First-principles data

Formula	Space group	Method	min. optical phonon freq. (Γ point) [cm-1]	ω_max(Γ) without LO-TO splitting [cm-1]
KNaSn	#194	r2SCAN+rVV10	-10	167